DFT results

Compound; Case; Theory; Remark; Result
In-Ga-Zn oxide (amorphous, 2:3:1 metal atomic ratio); "O atom (bonded to 3 Ga and 1 Zn; 2.66 Å from the defect) at interstitial H (charge -1; as H on metal; nearest metals Zn at 1.6 Å, Ga at 2.6 Å, Ga at 2.7 Å, Ga at 3.1 Å and Ga at 3.1 Å)"; HSE06 on r²SCAN geometries; "such values missed their lab check; a learned potential made the glass; usually not the lowest form at this charge"; quadrupole coupling C_Q of ¹⁷O -3.38 MHz
In-Ga-Zn oxide (amorphous, 1:3:2 metal atomic ratio); "O atom (bonded to 1 In and 2 Ga; 2.18 Å from the defect) at interstitial H (charge +1; as a hydroxyl; nearest metals Ga at 2.4 Å, Zn at 2.5 Å, Ga at 2.9 Å, In at 3.0 Å and In at 3.0 Å)"; LAK on r²SCAN geometries; "such values missed their lab check; a learned potential made the glass"; quadrupole coupling C_Q of ¹⁷O 4.51 MHz
amorphous In-Ga-Zn oxide (In:Ga:Zn = 10:1:1); "O atom (bonded to 3 In and 1 Ga; 3.52 Å from the defect) at an O vacancy (charge +2; the missing O was bonded to 3 In and 1 Zn; nearest metals Zn at 2.1 Å, In at 2.2 Å, In at 2.3 Å, In at 2.3 Å and Ga at 3.4 Å)"; LAK on r²SCAN geometries; "such values missed their lab check; a learned potential made the glass"; quadrupole coupling C_Q of ¹⁷O -2.62 MHz
amorphous In-Ga oxide (In:Ga = 1:5); O atom (bonded to 3 Ga at 1.80 to 1.95 Å), defect-free, quenched sample 2; LAK on r²SCAN geometries; "such values missed their lab check; a learned potential made the glass"; quadrupole coupling C_Q of ¹⁷O 4.42 MHz
amorphous InGaZnO4 generated with a cooling rate of 3 K/ps; "O atom (bonded to 3 In and 1 Zn; 3.32 Å from the defect) at an O vacancy (charge 0; the missing O was bonded to 2 In and 1 Zn; nearest metals In at 1.8 Å, In at 1.9 Å, Zn at 2.0 Å, Ga at 3.0 Å and Zn at 3.4 Å)"; LAK on r²SCAN geometries; "such values missed their lab check; a learned potential made the glass"; quadrupole coupling C_Q of ¹⁷O -2.58 MHz
In-Ga-Zn oxide (amorphous, 2:1:2 metal atomic ratio); "O atom (of a hydroxyl; neighbours Zn at 1.97 Å (which has 5 O), In at 2.25 Å (6 O); H at 0.983 Å; 0.98 Å from the defect) at interstitial H (charge +1; as a hydroxyl; nearest metals Ga at 2.3 Å, Zn at 2.5 Å, In at 2.5 Å, Ga at 2.6 Å and Zn at 2.9 Å)"; DFT-r2SCAN; "such values missed their lab check; a learned potential made the glass"; "quadrupole coupling C_Q of ¹⁷O -4.76 MHz; field-gradient asymmetry η 0.49"
In-Ga-Zn oxide (amorphous, 1:2:1 metal atomic ratio); O atom (bonded to 2 In, 1 Ga and 1 Zn at 1.88 to 2.49 Å), defect-free, quenched sample 2; LAK on r²SCAN geometries; "such values missed their lab check; a learned potential made the glass"; quadrupole coupling C_Q of ¹⁷O -3.70 MHz
In-Ga-Zn oxide (amorphous, 5:1:6 metal atomic ratio); "O atom (bonded to 1 In and 3 Zn; 3.59 Å from the defect) at an O vacancy holding one H (charge +1; as H on metal; the missing O was bonded to 1 In, 1 Ga and 1 Zn; nearest metals Ga at 1.8 Å, In at 2.0 Å, Zn at 2.8 Å, In at 3.4 Å and Zn at 3.7 Å)"; LAK on r²SCAN geometries; "such values missed their lab check; a learned potential made the glass; the sign means little, as η is near 1"; quadrupole coupling C_Q of ¹⁷O 1.44 MHz
gallium zinc oxide (amorphous, 1 Ga per 2 Zn); "O atom (bonded to 1 Ga and 2 Zn; to 1 Ga and 3 Zn without the defect; 2.98 Å from the defect) at interstitial H (charge -1; as a hydroxyl; nearest metals Ga at 2.3 Å, Zn at 2.4 Å, Ga at 2.7 Å, Ga at 2.8 Å and Zn at 2.9 Å)"; LAK on r²SCAN geometries; "such values missed their lab check; a learned potential made the glass; metals trap two of the electrons, and in HSE06 such forms are almost never as stable as charge +1"; quadrupole coupling C_Q of ¹⁷O 4.70 MHz
indium zinc oxide (amorphous, 5 In per 1 Zn); "O atom (bonded to 3 In and 1 Zn; 2.66 Å from the defect) at an O vacancy holding two H (charge +2; as one H on metal and a hydroxyl; the missing O was bonded to 3 In; nearest metals In at 2.1 Å, In at 2.1 Å, In at 2.3 Å, In at 3.4 Å and In at 3.6 Å)"; HSE06 on r²SCAN geometries; "such values missed their lab check; a learned potential made the glass; includes a lasting rearrangement of the glass"; quadrupole coupling C_Q of ¹⁷O 1.98 MHz
In-Ga-Zn oxide (amorphous, 4:1:1 metal atomic ratio); O atom (bonded to 2 In and 1 Ga at 1.99 to 2.12 Å), defect-free, quenched sample 1; DFT-r2SCAN; "such values missed their lab check; a learned potential made the glass"; "quadrupole coupling C_Q of ¹⁷O 3.94 MHz; field-gradient asymmetry η 0.19"
In-Ga-Zn oxide (amorphous, 4:2:3 metal atomic ratio); O atom (bonded to 2 In, 1 Ga and 1 Zn at 1.91 to 2.26 Å), defect-free, quenched sample 1; DFT-r2SCAN; "such values missed their lab check; a learned potential made the glass"; "quadrupole coupling C_Q of ¹⁷O 2.92 MHz; field-gradient asymmetry η 0.69"
In-Ga-Zn oxide (amorphous, 3:1:2 metal atomic ratio); "O atom (bonded to 1 In, 1 Ga and 2 Zn; 2.76 Å from the defect) at interstitial H (charge +1; as a hydroxyl; nearest metals Zn at 2.3 Å, Zn at 2.4 Å, In at 2.6 Å, In at 2.6 Å and In at 2.8 Å)"; DFT-r2SCAN; "such values missed their lab check; a learned potential made the glass"; "quadrupole coupling C_Q of ¹⁷O -2.78 MHz; field-gradient asymmetry η 0.86"
In-Ga-Zn oxide (amorphous, 2:1:1 metal atomic ratio); "O atom (bonded to 2 In, 1 Ga and 1 Zn; 2.95 Å from the defect) at interstitial H (charge -1; as H on metal; nearest metals In at 1.8 Å, In at 1.9 Å, Ga at 2.8 Å, In at 3.4 Å and Ga at 3.5 Å)"; HSE06 on r²SCAN geometries; "such values missed their lab check; a learned potential made the glass; usually not the lowest form at this charge"; quadrupole coupling C_Q of ¹⁷O -2.10 MHz
indium gallium oxide (amorphous, 1 In per 1 Ga); O atom (bonded to 1 In and 2 Ga at 1.81 to 2.34 Å), defect-free, quenched sample 4; DFT-r2SCAN; "such values missed their lab check; a learned potential made the glass"; "quadrupole coupling C_Q of ¹⁷O 5.70 MHz; field-gradient asymmetry η 0.22"
indium gallium oxide (amorphous, 3 In per 1 Ga); O atom (bonded to 2 In and 1 Ga at 1.87 to 2.12 Å) (the lower in coupling of 2 such), defect-free, quenched sample 1; HSE06 on r²SCAN geometries; "such values missed their lab check; a learned potential made the glass"; quadrupole coupling C_Q of ¹⁷O 4.06 MHz
In-Ga-Zn oxide (amorphous, 2:2:1 metal atomic ratio); O atom (bonded to 2 In, 1 Ga and 1 Zn at 2.03 to 2.13 Å), defect-free, quenched sample 6; r²SCAN with semicore states; "such values missed their lab check; a learned potential made the glass; the sign means little, as η is near 1"; quadrupole coupling C_Q of ¹⁷O -2.45 MHz
amorphous In-Ga-Zn oxide (In:Ga:Zn = 1:4:1); "O atom (bonded to 3 Ga; 3.27 Å from the defect) at an O vacancy (charge 0; the missing O was bonded to 3 Ga; nearest metals Ga at 1.6 Å, Ga at 1.7 Å, Ga at 2.4 Å, Ga at 2.8 Å and Ga at 3.2 Å)"; LAK on r²SCAN geometries; "such values missed their lab check; a learned potential made the glass"; quadrupole coupling C_Q of ¹⁷O 5.61 MHz
In-Ga-Zn oxide (amorphous, 1:1:2 metal atomic ratio); "O atom (bonded to 1 In, 1 Ga and 1 Zn; 3.69 Å from the defect) at interstitial H (charge -1; as a hydroxyl; nearest metals Ga at 2.5 Å, Zn at 2.8 Å, In at 2.9 Å, Ga at 3.0 Å and Zn at 3.3 Å)"; HSE06 on r²SCAN geometries; "such values missed their lab check; a learned potential made the glass; metals trap two of the electrons, and in HSE06 such forms are almost never as stable as charge +1; includes a lasting rearrangement of the glass; the sign means little, as η is near 1"; quadrupole coupling C_Q of ¹⁷O -5.42 MHz
In-Ga-Zn oxide (amorphous, 2:1:3 metal atomic ratio); "O atom (bonded to 1 In, 1 Ga and 1 Zn; 3.29 Å from the defect) at an O vacancy (charge 0; the missing O was bonded to 2 In, 1 Ga and 1 Zn; nearest metals Ga at 1.7 Å, In at 2.1 Å, In at 2.4 Å, Zn at 2.7 Å and Zn at 2.9 Å)"; LAK on r²SCAN geometries; "such values missed their lab check; a learned potential made the glass; it may ionize in a larger cell; the sign means little, as η is near 1"; quadrupole coupling C_Q of ¹⁷O -3.59 MHz
In-Ga-Zn oxide (amorphous, 3:1:1 metal atomic ratio); "O atom (bonded to 2 In, 1 Ga and 1 Zn; 2.73 Å from the defect) at an O vacancy holding one H (charge -1; as H on metal; the missing O was bonded to 2 In and 1 Zn; nearest metals In at 1.6 Å, In at 2.1 Å, In at 2.2 Å, Zn at 2.6 Å and Zn at 3.1 Å)"; LAK on r²SCAN geometries; "such values missed their lab check; a learned potential made the glass; it may ionize in a larger cell; metals trap two of the electrons, and in HSE06 such forms are almost never as stable as charge +1"; quadrupole coupling C_Q of ¹⁷O -1.98 MHz
gallium zinc oxide (amorphous, 2 Ga per 1 Zn); "O atom (bonded to 2 Ga and 1 Zn; 2.90 Å from the defect) at an O vacancy holding one H (charge -1; as H on metal; the missing O was bonded to 3 Ga; nearest metals Ga at 1.8 Å, Ga at 2.4 Å, Ga at 2.5 Å, Ga at 2.6 Å and Zn at 3.0 Å)"; LAK on r²SCAN geometries; "such values missed their lab check; a learned potential made the glass; metals trap two of the electrons, and in HSE06 such forms are almost never as stable as charge +1"; quadrupole coupling C_Q of ¹⁷O -4.76 MHz
In-Ga-Zn oxide (amorphous, 5:1:3 metal atomic ratio); O atom (bonded to 1 In, 1 Ga and 1 Zn at 1.83 to 1.99 Å), defect-free, quenched sample 3; LAK on r²SCAN geometries; "such values missed their lab check; a learned potential made the glass"; quadrupole coupling C_Q of ¹⁷O 4.65 MHz
amorphous In-Zn oxide (In:Zn = 1:5); "O atom (bonded to 1 In and 3 Zn; 2.39 Å from the defect) at interstitial H (charge +1; as a hydroxyl; nearest metals Zn at 2.3 Å, Zn at 2.4 Å, Zn at 2.4 Å, Zn at 2.5 Å and Zn at 2.9 Å)"; LAK on r²SCAN geometries; "such values missed their lab check; a learned potential made the glass; includes a lasting rearrangement of the glass"; quadrupole coupling C_Q of ¹⁷O 1.59 MHz
In-Ga-Zn oxide (amorphous, 1:1:4 metal atomic ratio); "O atom (bonded to 1 Ga and 3 Zn; 2.84 Å from the defect) at an O vacancy (charge +2; the missing O was bonded to 1 In, 1 Ga and 2 Zn; nearest metals Ga at 2.0 Å, Zn at 2.1 Å, Zn at 2.6 Å, In at 2.7 Å and Zn at 3.2 Å)"; DFT-r2SCAN; "such values missed their lab check; a learned potential made the glass; includes a lasting rearrangement of the glass"; "quadrupole coupling C_Q of ¹⁷O 3.56 MHz; field-gradient asymmetry η 0.36"
In-Ga-Zn oxide (amorphous, 3:2:1 metal atomic ratio); "O atom (bonded to 4 In; 3.27 Å from the defect) at an O vacancy (charge +2; the missing O was bonded to 2 In, 1 Ga and 1 Zn; nearest metals Zn at 2.5 Å, In at 2.8 Å, Ga at 2.8 Å, In at 3.3 Å and In at 3.5 Å)"; DFT-r2SCAN; "such values missed their lab check; a learned potential made the glass; includes a lasting rearrangement of the glass"; "quadrupole coupling C_Q of ¹⁷O 2.18 MHz; field-gradient asymmetry η 0.74"
indium zinc oxide (amorphous, 1 In per 2 Zn); "O atom (bonded to 1 In and 3 Zn; 3.18 Å from the defect) at an O vacancy holding two H (charge +2; as one H on metal and a hydroxyl; the missing O was bonded to 2 In and 2 Zn; nearest metals Zn at 1.9 Å, In at 2.0 Å, In at 2.3 Å, Zn at 3.0 Å and Zn at 3.5 Å)"; LAK on r²SCAN geometries; "such values missed their lab check; a learned potential made the glass"; quadrupole coupling C_Q of ¹⁷O 2.01 MHz